First-principles data

the reaction SiH3I* → SiH2I* + H* on Si/Ti-terminated C54-TiSi2(131) (axes a < b < c) by optB88-vdW//rev-vdW-DF2 (remark: not checked against measurements) => surface reaction energy ΔE, each adsorbate in its own cell -0.44 eV